- Nb5V3S20 (Cm): r²SCAN+rVV10 distance between nearest sulfur atoms 2.05 angstrom, Nb–S nearest-neighbor distance 2.30 angstrom, V–S nearest-neighbor distance 2.31 angstrom
- ZnGaAl3 (P21/m, monoclinic): r²SCAN Zn–Al nearest-neighbor distance 2.64 angstrom, distance between nearest aluminum atoms 2.76 angstrom, Zn–Ga nearest-neighbor distance 2.77 angstrom